Simulation summary

SevenNet-l3i5 (machine-learned potential) run on Ni3Pt4Cu (space group P4/mmm, #123) (remark: without LO-TO splitting) finished: highest zone-center phonon = 257 cm-1